Relaxed structures from a DFT study of perovskite CaTiO3 with 1 Zn for Ti and 2 Nb for Ti in 8 formula units; lowest arrangement found, stress-free

They can include metastable forms, forms that only their symmetry keeps from distorting, and reference structures, such as a clean host or a free molecule. Many lattices were held, and may come from another functional. Learned potentials proposed many of the starting structures, and made any amorphous part.

A crystal, started in the perovskite structure (8 Ca, 2 Nb, 24 O, 5 Ti and 1 Zn atoms), loosely relaxed in PBEsol with the lattice free:
40
Lattice="7.7211 -0.009 -0.0967 -0.009 7.6479 0.0016 -0.0967 0.0016 7.6791" pbc="T T T"
O 2.271 1.555 0.01
O 5.404 2.211 0.032
Ca 7.349 3.802 0
O 5.454 5.448 -0.032
O 2.266 6.14 -0.008
Ca 3.802 3.799 0.193
O 1.639 3.839 1.432
O 7.693 1.584 1.496
O 7.68 6.091 1.512
O 5.354 7.634 1.653
Ti 5.835 1.899 1.843
Ti 1.939 1.929 1.943
Nb 1.878 5.73 1.936
Ti 5.748 5.743 1.861
O 6.123 3.857 2.068
O 3.751 2.256 2.226
O 3.811 5.395 2.21
O 2.11 0.02 2.372
Ca -0.02 0.062 3.674
Ca 4.127 0.074 3.684
O 6.054 1.631 3.691
O 1.49 2.3 3.807
O 1.536 5.362 3.827
O 6.051 6.05 3.753
Ca 3.702 3.81 4.005
Ca 7.384 3.794 4.026
O 3.698 1.578 5.346
O 5.497 3.923 5.365
O 3.767 6.097 5.379
O 1.403 7.643 5.505
Zn 5.708 1.919 5.704
Ti 5.611 5.768 5.683
Nb 1.848 1.92 5.763
Ti 1.788 5.729 5.804
O 2.319 3.865 5.995
O -0.002 2.3 6.135
O -0.013 5.413 6.11
O 5.967 7.576 6.058
Ca 4.024 0.08 7.386
Ca 0.017 0.038 7.524

A crystal, started in the perovskite structure (8 Ca, 2 Nb, 24 O, 5 Ti and 1 Zn atoms), relaxed in PBEsol with the lattice free:
40
Lattice="7.7127 -0.1024 0.006 -0.1023 7.683 0.008 0.006 0.008 7.6529" pbc="T T T"
O 1.47 5.558 0.008
Ca 0.167 7.599 0.024
Ca 0.14 3.594 0.064
Ca 4.014 3.579 0.098
O 6.092 3.86 1.515
O 0.072 1.58 1.577
O 3.772 5.382 1.58
O 2.179 7.646 1.636
Ti 1.907 1.89 1.906
Zn 5.756 1.86 1.917
Ti 1.844 5.732 1.869
Nb 5.716 5.712 1.894
O 3.731 2.257 2.242
O 1.53 3.866 2.195
O -0.052 6.129 2.254
O 5.335 7.544 2.353
Ca 7.485 0.129 3.739
Ca 3.665 0.226 3.769
Ca 3.534 3.929 3.797
Ca 7.565 3.959 3.815
O 2.265 5.946 3.833
O 1.66 1.558 3.851
O 6.217 2.142 3.895
O 5.502 5.222 3.862
O 3.825 2.218 5.374
O 1.57 3.828 5.436
O -0.044 6.103 5.383
O 5.367 7.602 5.358
Nb 5.761 1.86 5.742
Ti 1.896 1.958 5.722
Ti 5.619 5.673 5.738
Ti 1.77 5.821 5.674
O 2.267 -0.016 6.026
O -0.004 1.611 6.096
O 6.084 3.804 6.145
O 3.831 5.402 6.094
O 5.304 1.586 7.593
O 2.15 2.254 7.621
O 5.945 6.199 7.639
Ca 3.836 7.452 7.654

A crystal, started in the perovskite structure (8 Ca, 2 Nb, 24 O, 5 Ti and 1 Zn atoms), relaxed in r2SCAN+rVV10 with the lattice free:
40
Lattice="7.7202 -0.0923 0.0043 -0.0923 7.6904 0.0079 0.0043 0.0079 7.6643" pbc="T T T"
O 1.488 5.57 0.006
Ca 0.166 7.61 0.025
Ca 0.143 3.608 0.06
Ca 4.012 3.594 0.092
O 6.1 3.871 1.521
O 0.072 1.586 1.586
O 3.781 5.393 1.587
O 2.187 7.655 1.648
Ti 1.908 1.901 1.913
Zn 5.764 1.87 1.916
Ti 1.855 5.747 1.881
Nb 5.728 5.722 1.897
O 3.738 2.255 2.238
O 1.539 3.871 2.188
O -0.044 6.132 2.25
O 5.351 7.558 2.342
Ca 7.5 0.134 3.745
Ca 3.673 0.225 3.773
Ca 3.553 3.931 3.802
Ca 7.581 3.959 3.817
O 2.267 5.95 3.837
O 1.662 1.577 3.856
O 6.208 2.148 3.898
O 5.517 5.238 3.866
O 3.829 2.227 5.39
O -0.036 6.111 5.398
O 5.38 7.615 5.365
O 1.573 3.835 5.455
Nb 5.77 1.872 5.749
Ti 1.903 1.953 5.734
Ti 5.634 5.692 5.745
Ti 1.78 5.82 5.691
O 2.268 -0.011 6.024
O -0.003 1.612 6.096
O 6.095 3.817 6.146
O 3.841 5.411 6.094
O 5.323 1.596 7.601
O 2.152 2.246 7.631
O 5.954 6.206 7.647
Ca 3.843 7.478 7.671

A crystal, started in the perovskite structure (8 Ca, 2 Nb, 24 O, 5 Ti and 1 Zn atoms), relaxed in LDA with the lattice free:
40
Lattice="7.6348 -0.1092 0.0051 -0.109 7.6069 0.0104 0.0052 0.0104 7.5715" pbc="T T T"
Ca 0.168 7.513 0.031
Ca 3.982 3.536 0.093
Ca 0.145 3.553 0.062
O 6.033 3.808 1.48
O 3.723 5.319 1.546
O 0.063 1.554 1.554
O 2.155 7.573 1.61
Zn 5.696 1.836 1.893
Ti 1.882 1.885 1.894
Nb 5.648 5.643 1.884
Ti 1.826 5.691 1.883
O 3.698 2.24 2.227
O 1.503 3.826 2.179
O -0.055 6.075 2.236
O 5.265 7.469 2.33
Ca 7.402 0.127 3.697
Ca 3.625 0.235 3.725
O 1.637 1.542 3.808
O 6.16 2.118 3.843
Ca 3.48 3.891 3.766
Ca 7.481 3.921 3.78
O 5.435 5.147 3.817
O 2.245 5.896 3.784
O 3.781 2.208 5.313
O -0.06 6.052 5.314
O 5.293 7.52 5.285
O 1.54 3.802 5.372
Ti 1.75 5.723 5.645
Nb 5.704 1.838 5.682
Ti 1.886 1.902 5.675
Ti 5.574 5.622 5.683
O 2.249 -0.003 5.966
O -0.005 1.589 6.041
O 3.775 5.343 6.031
O 6.026 3.766 6.087
O 5.233 1.557 7.518
O 2.126 2.252 7.542
O 5.881 6.145 7.549
O 1.445 5.514 7.57
Ca 3.794 7.354 7.575
